Simulation summary

Task: estimate the r2SCAN meta-GGA result for an H atom (neighbours Ga at 1.56 Å (which has 3 O), Zn at 1.98 Å (4 O); nearest O at 2.17 and 2.59 Å) at an O vacancy holding one H (charge 0; as H on metal; the missing O was bonded to 1 In, 2 Ga and 1 Zn; nearest metals Zn at 1.7 Å, Ga at 1.9 Å, Ga at 2.3 Å, In at 2.7 Å and Ga at 3.2 Å) in amorphous 1:3:6 indium-gallium-zinc oxide (remark: not checked against measurements; a learned potential made the glass; it may ionize in a larger cell; this form is never the stable one in HSE06).
Answer: Fermi contact term of the ¹H hyperfine interaction 13.6 MHz, principal ¹H hyperfine coupling constant of least magnitude 12.0 MHz, A$_{mid}$(¹H) (hyperfine principal value of intermediate magnitude) 13.3 MHz and ¹H hyperfine interaction along the principal axis of strongest coupling 15.6 MHz

Task: estimate the r2SCAN meta-GGA result for an H atom (neighbours Zn at 1.62 Å (which has 3 O), In at 1.84 Å (4 O); nearest O at 2.44 and 2.70 Å) at an O vacancy with one H 2.9 Å away (charge 0; as H on metal; the missing O was bonded to 3 In; the metals nearest to the vacant site are In at 2.1 Å, In at 2.5 Å, In at 2.6 Å, Ga at 2.7 Å and Ga at 3.1 Å) in amorphous 2:1:3 indium-gallium-zinc oxide (remark: not checked against measurements; a learned potential made the glass; the structure isn't a minimum in HSE06; it may ionize in a larger cell; this form is never the stable one in HSE06).
Answer: Fermi contact term of the ¹H hyperfine interaction 34 MHz, principal ¹H hyperfine coupling constant of least magnitude 32.3 MHz, A$_{mid}$(¹H) (hyperfine principal value of intermediate magnitude) 32.6 MHz and ¹H hyperfine interaction along the principal axis of strongest coupling 37.1 MHz

Q: What does HSE06 on r2SCAN geometries give for an H that isn't a hydroxyl's at an O vacancy holding one H (charge 0; with one electron trapped on metals) in amorphous InGaZnO$_{4}$ (a-InGaZnO$_{4}$) (remark: not checked against measurements; a learned potential made the glass; such forms are almost never the stable ones; most sites may ionize in a larger cell; some sites aren't minima in HSE06; some sites ionize in HSE06; some sites have a separate and much higher structure than the next lower charge's)?
A: The isotropic part of the hydrogen-1 hyperfine tensor averaged over 34 sites is 70 MHz, the ¹H hyperfine Fermi contact term (minimum over 34 sites) is 3.0 MHz, the isotropic part of the ¹H hyperfine tensor (highest value among 34 sites) is 265 MHz, the standard deviation (1σ) of the ¹H isotropic hyperfine coupling constant over 34 sites is 73 MHz and the Fermi contact term for ¹H, mean over the 6 sites bonded to 1 Ga and 1 Zn is 71 MHz.

Q: What does HSE06 on r2SCAN geometries give for an H atom (neighbours Ga at 1.61 Å (which has 3 O), In at 2.07 Å (5 O); nearest O at 2.57 and 2.65 Å) at an O vacancy holding one H (charge 0; as H on metal; the missing O was bonded to 1 In and 2 Ga; nearest metals Ga at 1.8 Å, In at 2.1 Å, Ga at 2.8 Å, In at 3.5 Å and Ga at 3.7 Å) in amorphous In-Ga mixed oxide with a molar In-to-Ga ratio of 1:1 (remark: not checked against measurements; a learned potential made the glass; it may ionize in a larger cell; this form is never the stable one in HSE06)?
A: The Fermi contact term of the ¹H hyperfine interaction is 17.9 MHz, the principal ¹H hyperfine coupling constant of least magnitude is 14.0 MHz, the A$_{mid}$(¹H) (hyperfine principal value of intermediate magnitude) is 15.3 MHz and the ¹H hyperfine interaction along the principal axis of strongest coupling is 24.4 MHz.